Calculated properties

According to PBEsol ΔSCF on r²SCAN+rVV10 geometries, a C atom (bonded to 2 H, C and P) of intact adsorbed BuPO3H2 on (0001) face of ruthenium with 25% of its hcp hollows filled by oxygen in a 2×2 superstructure (θ = 0.57 nm⁻²) (remark: its lab check passed, but had no case like this) has a core-level C 1s binding energy (from the Fermi level, calibrated to one measured line) of 285.08 eV.
At the HSE06 ΔSCF on r²SCAN+rVV10 geometries level, a C atom (bonded to 2 O, and to O of the surface) of intact adsorbed CO2 on aminated (001) surface of monoclinic HfO2 with 3.8 bridging NH2 and 3.8 bridging OH groups per nm² (θ = 0.95 nm⁻²) (remark: its lab check passed, but had no case like this; the surface is metastable, as it has a lower form; at best metastable, as a reacted form is lower; less sure, as electrons probably drifted into a level that the hole pulls down) shows a core-level C 1s binding energy (from the vacuum level of the adsorbate-free surface, calibrated to one measured line) of 293.87 eV.
According to HSE06 ΔSCF on r²SCAN+rVV10 geometries, a C atom (in C5H14OSbSeSi; bonded to 3 H and C) of the adsorbed product of the step O-Sb(OEt)2* + Se(SiMe3)2 → O-Sb(OEt)(Se(SiMe3))* + SiMe3(OEt) (earlier: Sb(OEt)3 binds at O-H and loses OEt as EtOH) on α-cristobalite SiO2(101) slab with single (Q3) silanols at a coverage of 4.9 nm⁻² (θ = 0.61 nm⁻²) (remark: its lab check passed, but had no case like this; the product may have lower forms; less sure, as electrons probably drifted into a level that the hole pulls down) has a core-level C 1s binding energy (from the vacuum level of the adsorbate-free surface, calibrated to one measured line) of 290.26 eV.
At the PBEsol ΔSCF on r²SCAN+rVV10 geometries level, a C atom (in a molecule with no bond to the surface; bonded to 3 H and C; one of 4 alike) of intact adsorbed Hf(NEtMe)4 on α-Al2O3 (0001) (hydroxylated, bridging OH: 15.3 nm⁻²) (θ = 0.73 nm⁻²) (remark: its lab check passed, but had no case like this) shows a core-level C 1s binding energy (from the vacuum level of the adsorbate-free surface, calibrated to one measured line) of 289.71 eV.
According to r²SCAN ΔSCF on r²SCAN+rVV10 geometries, a C atom (in C2H6N; bonded to 3 H and N; one of 2 alike) of reacted Sn(NMe2)4 (split into C6H18N3Sn (on In) and C2H6N (on P)) on pristine InP (110) facet (θ = 0.68 nm⁻²) (remark: its lab check passed, but had no case like this; other products may be lower) has a core-level C 1s binding energy (from the vacuum level of the adsorbate-free surface, calibrated to one measured line) of 290.47 eV.
At the HSE06 ΔSCF on r²SCAN+rVV10 geometries level, a C atom (in a molecule with no bond to the surface; bonded to 3 H and C; one of 4 alike) of intact adsorbed SiH2(NEt2)2 on β-Si3N4(0001) (6.0 NH2/nm², 6.0 NH/nm²) (θ = 0.67 nm⁻²) (remark: its lab check passed, but had no case like this) shows a core-level C 1s binding energy (from the vacuum level of the adsorbate-free surface, calibrated to one measured line) of 289.27 eV.
At the HSE06 ΔSCF on r²SCAN+rVV10 geometries level, a C atom (bonded to 3 H and C; one of 2 alike) of intact adsorbed iPrOH on clean Si0.5Ge0.5(100)-p(2×2) with buckled dimers (θ = 0.82 nm⁻²) (remark: one random arrangement of the alloy) shows a core-level C 1s binding energy (from the vacuum level of the adsorbate-free surface, calibrated to one measured line) of 290.15 eV.
According to RPBE ΔSCF on r²SCAN+rVV10 geometries, a C atom (in C6H5CoO; bonded to H, 2 C and Co; one of 5 alike) of the adsorbed product of the step CoCp(CO)2 → Co(C5H5)(CO)* + CO* on pristine TiN (100) facet (θ = 0.86 nm⁻²) (remark: its lab check passed, but had no case like this; the product may have lower forms) has a core-level C 1s binding energy (from the Fermi level, calibrated to one measured line) of 284.61 eV.
At the HSE06 ΔSCF on r²SCAN+rVV10 geometries level, a C atom (bonded to 2 H, O and C; one of 4 alike) of intact adsorbed Si(OEt)4 on unpassivated germanium (100) in the p(2×2) tilted-dimer structure (θ = 0.78 nm⁻²) (remark: its lab check passed, but had no case like this) shows a core-level C 1s binding energy (from the vacuum level of the adsorbate-free surface, calibrated to one measured line) of 291.79 eV.
According to PBEsol ΔSCF on r²SCAN+rVV10 geometries, a C atom (bonded to H, 2 C and Hf, and to 3 Ta of the surface) of intact adsorbed HfCp(NMe2)3 on pristine tantalum (110) substrate (θ = 0.81 nm⁻²) (remark: its lab check passed, but had no case like this; partly dissociated, with a bond stretched by over 18%) has a core-level C 1s binding energy (from the Fermi level, calibrated to one measured line) of 285.33 eV.
At the PBEsol ΔSCF on r²SCAN+rVV10 geometries level, a C atom (bonded to 2 H, C and Al, and to Zr of the surface) of intact adsorbed AlEt3 on surface-hydroxylated m-ZrO2(-111) (4.5 OH_br/nm²) (θ = 0.75 nm⁻²) (remark: its lab check passed, but had no case like this; a bond of the surface opens) shows a core-level C 1s binding energy (from the vacuum level of the adsorbate-free surface, calibrated to one measured line) of 288.22 eV.
At the HSE06 ΔSCF on r²SCAN+rVV10 geometries level, a C atom (in C5H7O2; bonded to 3 H and C; one of 2 alike) of reacted acetylacetone (enol) (split into C5H7O2 (on In) and H (on O)) on fluorinated bixbyite In2O3(111) at a bridging F coverage of 3.4 nm⁻² (θ = 0.56 nm⁻²) (remark: its lab check passed, but had no case like this; other products may be lower) shows a core-level C 1s binding energy (from the vacuum level of the adsorbate-free surface, calibrated to one measured line) of 290.27 eV.